Computed values

When (NH4)2PdCl4 (P422, tetragonal) is calculated with the Bethe-Salpeter equation (on r2SCAN's bands), the S1 exciton binding energy (BSE) is 2.531 eV, the E(first bright exciton) − E(S1) is 2105 meV, the first bright exciton's total oscillator strength is 0.39 per nm³, the oscillator strength f of the lowest-energy bright exciton, maximized over light polarization is 0.6 per nm³ and the lowest-exciton singlet-triplet energy gap ΔEST is 598.2 meV.
We ran HSE06 on Rb2PtO (P4/mmm, tetragonal) and found that its atomic volume is 32.1 A^3/atom.
We ran HSE06 on Th2N2S (P-3m1, trigonal) and found that its computed direct band gap is 2.59 eV, its mass density is 9.07 g/cm3 and its energy relative to competing phases is -299 meV/atom. Measurements on Th2N2S (P-3m1) find a density of 9.04 g/cm³ (Ce2O2S type, X-ray density, X-ray diffraction).
We ran r2SCAN+rVV10 on ordered PtTe0.5Se0.5 (R3m, rhombohedral) and found that its ΔEf is -0.33 eV per atom.
We ran r2SCAN on Li4CoAl3O8 (R-3m, rhombohedral) (remark: without LO-TO splitting) and found that its highest Γ-point phonon frequency is 713 cm-1.
We ran a learned potential, Reuss's bound at 300 K, on a structure that the potential relaxed and DFT didn't on tricopper antimonide (Cu3Sb) (P63/mmc, hexagonal) and found that its KR (300 K, MLIP) is 109.6 GPa.
When Rb3V3O6(BO3)2 (P31m) is calculated with r2SCAN, the computed bandgap is 2.01 eV.
When CaIrAl (Cmcm, orthorhombic) is calculated with r2SCAN, the net spin moment is 0.00 μ_B/atom.
We ran r2SCAN+rVV10 with independent particles and r2SCAN+rVV10's gap, where absorption reaches 1 per μm on chalcopyrite MgSnP2 and found that its E(α = 1 μm⁻¹) is 1.89 eV.
When ZrSiAs (P4/nmm, tetragonal) is calculated with PBEsol, the atomic volume is 17.6 A^3/atom.
When pseudobrookite-type Sc2TiO5 is calculated with r2SCAN, the computed bandgap is 3.62 eV.
When sodium hydroxide (NaOH) (Cm, monoclinic) is calculated with r2SCAN (remark: without LO-TO splitting), the highest Γ-point phonon frequency is 3771 cm-1.
We ran Boltzmann equation in PET-MAD, on a structure that the potential relaxed and DFT didn't on CrVO4-type indium(III) phosphate (Cmcm, orthorhombic) (temperature: 300) and found that its average lattice thermal conductivity at room temperature from the Boltzmann transport equation with a machine-learned potential is 8.29 W m⁻¹ K⁻¹, its lattice thermal conductivity along the most conductive direction at room temperature from the Boltzmann transport equation with a machine-learned potential is 11.26 W m⁻¹ K⁻¹, its min. principal κL (300 K, BTE, MLIP) is 6.46 W m⁻¹ K⁻¹, its MLIP-based Boltzmann-transport lattice thermal conductivity anisotropy (highest/lowest direction) at room temperature is 1.74, its mean lattice contribution to the thermal conductivity at room temperature with all elements monoisotopic (Boltzmann equation, machine-learnt potential) is 8.30 W m⁻¹ K⁻¹ and its average phonon linewidth as a percentage of frequency at room temperature from a BTE calculation with a machine learning potential (MLP) is 1.9 %.
We ran r2SCAN+rVV10 on Na2Ba3Po2F4 (I4/mmm, tetragonal) and found that its mass density is 5.58 g/cm3, its energy relative to competing phases is 38 meV/atom and its cohesive energy Ec is 4.47 eV per atom.
When HoPd2Sn (Fm-3m, cubic) is calculated with r2SCAN (remark: 4f levels left out), the computed bandgap is 0.00 eV.
When Mg5CdTe2O12 (P1, triclinic) is calculated with r2SCAN, averaged at 300 K, the direction-averaged hole mass is 4.68 m_0.
We ran r2SCAN on HfNbCo3Ga (R3m, rhombohedral) and found that its largest atomic magnetic moment is 1.78 Bohr magnetons, its spontaneous magnetization is 0.77 T, its Fermi-level spin polarization magnitude is 7 % and its energy change from FM to the most stable non-FM ordering is 7.6 meV per magnetic atom.
We ran r2SCAN on Sm3Ga5SiO14 (P3, trigonal) (temperature: 300) and found that its r2SCAN Boltzmann-transport lattice thermal conductivity κl along the best-conducting direction at room temperature is 1.73 W m⁻¹ K⁻¹, its isotropic average of the lattice thermal conductivity tensor at room temperature without isotopic disorder (phonon Boltzmann equation, r2SCAN meta-GGA) is 1.27 W m⁻¹ K⁻¹, its four-phonon contribution to the total scattering rate of heat-carrying phonons at room temperature (BTE, r2SCAN) is 26 %, its phonon mean-free-path at a normalised accumulated thermal conductivity of 0.5 at room temperature (Peierls–Boltzmann equation, r²SCAN) is 3.0 nm, its κ_lat along the a axis at room temperature from the phonon Boltzmann equation in r2SCAN is 1.04 W m⁻¹ K⁻¹ and its lattice thermal conductivity along the b axis at room temperature (BTE, r2SCAN) is 1.04 W m⁻¹ K⁻¹.
When C49-titanium disilicide is calculated with r2SCAN, the ρ(300 K) for 8 nm × 8 nm wire from r2SCAN is 32.0 μΩ-cm.
We ran r2SCAN on TlAs (Cmcm) and found that its net spin moment is 0.00 μ_B/atom.
We ran r2SCAN on YPaS2 (R-3m) and found that its atomic volume is 21.0 A^3/atom.
We ran HSE06 on LiHB2O4 (P1) and found that its computed bandgap is 7.53 eV.
We ran PBE on Th3In4 (R-3, rhombohedral) and found that its net spin moment is 0.00 μ_B/atom.
When ThBi3Te (P4/nmm, tetragonal) is calculated with vdW-DF-cx, the net spin moment is 0.00 μ_B/atom.